DFT results

[transition-state theory on rev-vdW-DF2//r²SCAN+rVV10] amorphous TiO2 with 4.1×10¹⁴ OH/cm², reaction O-H* + MoCp2H2 → O-MoH(C5H5)2* + H2 (MoCp2H2 = bis(cyclopentadienyl)dihydridomolybdenum), supercell area 1.46 nm², p_gas = 10 Pa (remark: this method missed its lab check on sticking probabilities; one patch of a glass that a learned potential made): Arrhenius activation energy of the reaction from the adsorbed state (250 °C) = 1.31 eV, log10 of the rate constant of the reaction from the adsorbed state in s⁻¹ (250 °C) = 1.1, log10 of the reverse rate constant in s⁻¹ (250 °C) = 5.7, log10 of the reaction probability per collision (250 °C) = -5.7
[transition-state theory on rev-vdW-DF2//r²SCAN+rVV10] bare Cu(111), reaction [C2H4S]H* + RuO4 → [C2H4S]ORuO2(OH)* at a full inhibitor layer of ethanethiol (bound by EtSH → C2H5S* + ½ H2; 6.1 per nm²), 1.48 nm² cell, gas at 10 Pa (remark: not checked against measurements; each molecule is taken to wait as the bound ion; the adsorbed precursor is ionized, so this holds only at about one per cell; with estimated vibrations): Arrhenius activation energy of the reaction from the adsorbed state (250 °C) = 1.11 eV, log10 of the rate constant of the reaction from the adsorbed state in s⁻¹ (250 °C) = 0.9
[transition-state theory on r²SCAN+rVV10] bare TiSi2 (C54) (001), reaction Hf(NMe2)4 → Hf(NMe2)3* + NMe2* (Hf(NMe2)4 = tetrakis(dimethylamido)hafnium) at a full inhibitor layer of (dimethylamino)trimethylsilane (bound by SiMe3(NMe2) → SiC3H9* + C2H6N*; 1.3 per nm²), less one molecule per cell,, supercell area 1.57 nm², p_gas = 10 Pa (remark: not checked against measurements; the slab has a lower form; with estimated vibrations): Arrhenius activation energy of the reaction from the adsorbed state (250 °C) = 0.29 eV, log10 of the prefactor of the reaction from the adsorbed state in s⁻¹ (250 °C) = 13.1, log10 of the rate constant of the reaction from the adsorbed state in s⁻¹ (250 °C) = 10.3, log10 of the reverse rate constant in s⁻¹ (250 °C) = 8.4, log10 of the forward rate per site in s⁻¹, ignoring the reverse reaction (250 °C) = 4.1
[transition-state theory on optB88-vdW//r²SCAN+rVV10] pristine W(110), reaction TaCl5 → TaCl4* + Cl* at a full inhibitor layer of (dimethylamino)trimethylsilane (bound by SiMe3(NMe2) → SiC5H14N* + ½ H2; 2.0 per nm²), less one molecule per cell,, supercell area 1.48 nm², p_gas = 10 Pa (remark: not checked against measurements; with estimated vibrations): Arrhenius activation energy of the reaction from the adsorbed state (400 °C) = 0.87 eV, log10 of the rate constant of the reaction from the adsorbed state in s⁻¹ (400 °C) = 6.7, log10 of the reverse rate constant in s⁻¹ (400 °C) = 4.5, log10 of the forward rate per site in s⁻¹, ignoring the reverse reaction (400 °C) = 4.0